* 2H delafossite copper indium oxide: PW91 ΔH_f -1.13 eV per atom
* rhombohedral Co₅Ga₃Al₂ (R-3m, No. 166): MACE-MPA-0 (machine-learned potential) ΔH_f -0.42 eV per atom